DFT results

DFT (LDA) predicts that orthorhombic TiVGe4 (space group F222, #22) (uniaxially strained by +3% along [010], zero transverse strain) has an average DOS within approximately ±0.2 eV of the Fermi level of 0.493 states/eV per atom.
DFT-PBE predicts that tetragonal Sr2TiMnO6 (space group P4/mmm, #123) ((001) in-plane biaxial strain of +1.6%, no out-of-plane cell relaxation) (remark: not the ground state; doubtful) has an average DOS within approximately ±0.2 eV of the Fermi level of 0.123 states/eV per atom and a near-E_F spin polarization of 43.22 %.
rVV10 predicts that Ga2S2Se (space group P-3m1) has an average DOS within approximately ±0.2 eV of the Fermi level of 0.559 states/eV per atom.
DFT (LDA) predicts that hexagonal ScBN2 (space group P-6m2, #187) (remark: doubtful) has an average DOS within approximately ±0.2 eV of the Fermi level of 0.207 states/eV per atom.
DFT-PBE predicts that tetragonal ordered PtGe0.5Si0.5 (space group P4/mmm, #123) (lattice parameters set to Ru2GeSi values) has an average DOS within approximately ±0.2 eV of the Fermi level of 0.331 states/eV per atom.
DFT (LDA) gives Cs2ZrPCl (space group P-6m2) an average DOS within approximately ±0.2 eV of the Fermi level of 1.132 states/eV per atom.
DFT-PBEsol predicts that trigonal TiZr2N3 (space group P-3m1, #164) (lattice parameters set to HfZr2N3 values) has an average DOS within approximately ±0.2 eV of the Fermi level of 0.389 states/eV per atom.
r2SCAN+D3(BJ) predicts that monoclinic Nb2Mo3 (space group C2/m, #12) (ε_[100] = +2%, uniaxial) has an average DOS within approximately ±0.2 eV of the Fermi level of 0.538 states/eV per atom.